Calculated properties

Crystal, System, Method, Mo-N internuclear distance to the outgoing ligand in the undissociated reactant [Å], Total Wiberg-Mayer bond order to the leaving ligand, Relaxed force constant of the bond that breaks [N/m], Total Bader charge of the departing ligand in the reactant complex [e], Vertical electronic dissociation energy (unrelaxed fragments) [kJ/mol]
gas-phase reaction Mo(NH2)6 → Mo(NH2)5 + NH2, -, PBE0-D3(BJ), 1.981, 0.93, 274, -0.43, 323
gas-phase reaction MoF5(NEtMe) → MoF5 + NEtMe, -, PBE0-D3(BJ), 1.909, 1.14, 386, -0.08, 311
gas-phase reaction MoCl5(NiPr2) → MoCl5 + NiPr2, -, PBE0-D3(BJ), 1.933, 1.18, 201, -0.01, 278
gas-phase reaction MoCl5(NMe3) → MoCl5 + NMe3, -, PBE0-D3(BJ), 2.451, 0.30, 64, 0.16, 161
gas-phase reaction Mo(CO)5(py) → Mo(CO)5 + pyridine, py: pyridine, PBE0-D3(BJ), 2.294, 0.30, 113, 0.07, 148